DFT results

At the HISS level, a (101) slab of tetragonal silver tetraiodocadmate (space group I-42m, No. 121) (11.3 Å thin film) shows an E$_{vac}$ − E$_{VBM}$ of 7.13 eV. As measured, Al0.2Ga0.8As (alloy, F-43m) has a band gap of 1.76 eV (film, low temperature, -400 mV bias, photocurrent onset). According to HSE, AlGa$_4$As$_5$ (space group I-4m2, No. 119) has a calculated maximum gap around the Fermi energy of 1.593 eV and a calculated occupied-unoccupied gap of 1.593 eV. At the GGA-PBEsol level, a neutral missing Ti atom (V$_\text{Ti}$) in Ir$_5$Ti (space group Cmmm, No. 65) (supercell of 36 atoms, under iridium-rich conditions) shows an E$_f$ of 2.49 eV. According to r2SCAN+SOC, Sn incorporated on the Ga sublattice (Sn$_\text{Ga}$) in Ga$_2$Zr$_2$Hf (space group P4/mbm, No. 127) (1 out of 12) (remark: doubtful: it includes the strain energy of another functional's geometry) has a substitution energy of 0.19 eV.